V6AlGe in Pm-3, (100) surface / r2SCAN / γ_surf: 2.21 J/m^2
Mg2CdO3 in P-3m1 / HSE06 / lattice thermal conductivity (LTC) along the highest-LTC direction, HSE06-BTE, 300 K: 10.78 W m-1 K-1